First-principles data

free-standing (011) slab of monoclinic (P21/c) Hf0.5Zr0.5O2 with 12 cation layers, clean surfaces, Hf and Zr occupying alternate lattice planes / r2SCAN+rVV10 (remark: not checked against measurements) / σ_surf along the 5.11 Å cell vector (tension-positive convention) -1.51 N/m / in-plane surface stress normal to the 5.11 Å lattice vector (positive = tensile) 2.10 N/m / magnitude of the shear component of the surface stress along the 5.11 Å axis 0.24 N/m